Simulation summary

Calculations on a surface O atom (bonded to 3 Zr, and to Hf of the adsorbate; 0.7 Å below the adsorbate-free surface's top heavy atom) beside intact adsorbed HfCp2Cl2 on monoclinic ZrO₂(1̄11) hydroxylated to 4.5 bridged OH groups/nm² (surface coverage 0.75 nm⁻²) with r2SCAN on r2SCAN+rVV10 geometries (remark: partly dissociated, with a bond stretched by over 18%; at best metastable, as a reacted form is lower; a bond of the surface opens) yield a Bader effective charge of oxygen in the ground state of -1.37 e and an O Bader charge (core-hole state, incl. hole charge) of -0.85 e.

With r2SCAN on r2SCAN+rVV10 geometries, we obtain for a surface O atom (bonded to H and 2 Hf; donating an H bond to S; 0.1 Å above the adsorbate-free surface's top heavy atom) beside reacted MeSH (split into CH3S (on Hf) and H (on O)) on clean monoclinic HfO₂(1̄11) surface (surface coverage 0.76 nm⁻²) (remark: other products may be lower) a Bader effective charge of oxygen in the ground state of -1.32 e and an O Bader charge (core-hole state, incl. hole charge) of -0.88 e.

Calculations on C on Al's site next to Hf on Al's site in α-Al2O3 (R-3c) (charge +2) with r2SCAN meta-GGA yield an average Bader charge of 2 O atoms 4.3 Å from the defect center of -1.67 e.

With r2SCAN meta-GGA, we obtain for the Al–Li complex (Al_Si–Liᵢ) in alpha-quartz silicon dioxide (P3₂21) (in the q = 0 charge state) an average Bader charge of 2 O atoms 1.3 Å from the defect center of -1.62 e, an O Bader charge (one atom, 2.6 Å from the defect center) of -1.61 e, an O Bader charge (one atom, 2.7 Å from the defect center) of -1.61 e, an average Bader charge of 2 Si atoms 2.7 Å from the defect center of 3.22 e, an average Bader charge of 2 O atoms 3.1 Å from the defect center of -1.63 e and an average Bader charge of 2 O atoms 3.5 Å from the defect center of -1.62 e.

Calculations on a surface O atom (bonded to H and La, and to Al of the adsorbate; 1.1 Å above the adsorbate-free surface's top heavy atom) beside the adsorbed product of the step O-H* + O-AlMe(OiPr)* → (O)2Al(OiPr)* + CH4 (earlier: AlMe2(OiPr) monomer binds at O-H and loses Me as CH4) on hydroxylated hexagonal La2O3(0001), with 10.0 OH per nm² (coverage 0.83 per nm²) with r2SCAN on r2SCAN+rVV10 geometries (remark: one of several forms of this termination; the surface is metastable, as it has a lower form; the product may have lower forms) yield a Bader effective charge of oxygen in the ground state of -1.42 e.